| compound | case | method | remark | result |
|---|---|---|---|---|
| Si(100)-(2×1), with one F on each dimer atom | etch step (*Si)2(*SiF)SiF + HF(g) → (*Si)(*SiF)SiF2 + *SiH (HF breaking the Si-Si back bond), 1.18 nm² cell | transition-state theory on ωB97M-V//r2SCAN+rVV10 | r2SCAN+rVV10 missed its lab check on barriers | log10 of the gas-surface reaction rate per open site in s⁻¹ at 1 Torr and 25 °C, gas phase as the initial state -18.4; log10 of the gas-surface reaction rate per open site in s⁻¹ at 1 Torr and 250 °C, gas phase as the initial state -9.2; log10 of the gas-surface reaction rate per open site in s⁻¹ at 1 Torr and 600 °C, gas phase as the initial state -4.2; log10 of the rate coefficient in s⁻¹ for crossing the activation barrier from the adsorbed state, 25 °C -15.3; log10 of the rate coefficient in s⁻¹ for crossing the activation barrier from the adsorbed state, 250 °C -3.5; log10 of the rate coefficient in s⁻¹ for crossing the activation barrier from the adsorbed state, 600 °C 2.8 |
| SiO2 (amorphous, OH surface density 4.1/nm²) | etch step (*O)2SiF2 + Cl2(g) → (*O)SiClF2 + *OCl (Cl2 breaking the Si-O back bond; once the site has reacted with 1 HF), at the Si that starts bonded to F at 1.57, F at 1.58, O at 1.61 and O at 1.61 Å, whose 1.61 Å bond breaks, 1.45 nm² cell | transition-state theory on HSE06-D3(BJ)//r2SCAN+rVV10 | r2SCAN+rVV10 missed its lab check on barriers; a lower path may exist; one patch of a glass that a learned potential made; one site of one small amorphous model; the surface is metastable, as it has a lower form | log10 of the elementary-step rate per free surface site in s⁻¹ from the gas at p = 1 Torr and T = 25 °C -45.7; log10 of the elementary-step rate per free surface site in s⁻¹ from the gas at p = 1 Torr and T = 250 °C -25.2; log10 of the elementary-step rate per free surface site in s⁻¹ from the gas at p = 1 Torr and T = 600 °C -14.2; log₁₀[k(25 °C)/s⁻¹] for reaction from the adsorbed complex -41.5; log₁₀[k(250 °C)/s⁻¹] for reaction from the adsorbed complex -18.7; log₁₀[k(600 °C)/s⁻¹] for reaction from the adsorbed complex -6.6 |